{"formula": "amorphous InGaZnO4", "case": "O atom (bonded to 1 In, 1 Ga and 1 Zn; 3.30 Å from the defect) at an O vacancy holding one H (charge +1; as H on metal; the missing O was bonded to 2 In and 1 Ga; nearest metals Ga at 1.8 Å, In at 2.2 Å, In at 3.0 Å, Ga at 3.7 Å and Ga at 3.7 Å)", "xc": "HSE06 on r2SCAN geometries", "remark": "such values missed their lab check; a learned potential made the glass", "quadrupole coupling C_Q of ¹⁷O [MHz]": 5.09}